| formula | space group | method | result |
|---|---|---|---|
| beryllium indium iodide BeIn2I4 | P21, No. 4 | r2SCAN+rVV10 | dNN(Be–I) 2.41 Å; dNN(In–I) 3.33 Å |
| titanium niobium silicide TiNbSi | Pnma, No. 62 | r2SCAN | dNN(Nb–Si) 2.56 Å; dNN(Ti–Si) 2.63 Å |
| V2Pd2Pt | Cmmm | r2SCAN | dNN(V–Pd) 2.66 Å; shortest Pt–Pt distance 2.72 Å |
| intermetallic Sr3CaGa | P42/mnm, No. 136 | r2SCAN | shortest Ga–Ga distance 2.60 Å; dNN(Ca–Ga) 3.27 Å; dNN(Sr–Ga) 3.41 Å |